zinc-blende indium phosphide, C–vacancy complex (C_P–V_P), defect charge 0, C1 point symmetry / r2SCAN / mean C–In distance over 3 neighbors of the defect C atom in a 64-site cell with one k-point: 2.215 Å / total spin moment m_spin: 0 μB